Simulation summary

| Compound | Symmetry | System | Theory | Result |
|---|---|---|---|---|
| tetragonal Mn2CdSi (manganese cadmium silicide) | P4/mmm, no. 123 | - | DFT-PBE | mean density of states in a window of roughly ±0.2 eV centred on E_F 0.545 states/eV per atom; average Fermi velocity 3.894 10⁵ m/s; spin polarisation near the Fermi level -37.58 %; largest atomic spin magnetic moment 2.246 Bohr magnetons |
| PdNiGeSi | Pmn21 | (100) surface, 3.4 Å film | DFT-r2SCAN | mean density of states in a window of roughly ±0.2 eV centred on E_F 0.503 states/eV per atom |